Formula  Symmetry  Functional  Remark  Net moment [μB per atom]
orthorhombic Ti$_3$VC$_2$  Imma  DFT (r2SCAN)  -  0.00
cubic Pr$_2$Pd$_2$O$_7$  Fd-3m  DFT (r2SCAN)  4f moments left out  0.00